K2TiTeO6 [Fm-3m] | r2SCAN | energy of formation: -2.09 eV/atom
FePd9O10 [P2/m] | r²SCAN+U (remark: the magnetic order is undecided) | largest atomic moment: 3.43 μB | magnetisation: 0.19 T | size of the spin polarisation at Fermi level: 18 % | lead of parallel spins over the best other order: 0.0 meV per magnetic atom
Zr₂CoNiGeSb (101̄4) [No. 160], no spin | r2SCAN (remark: may be polar) | surface energy: 1.99 J/m2
Hf₂Pt₂InAs [No. 122] | r2SCAN | bulk modulus: 150 GPa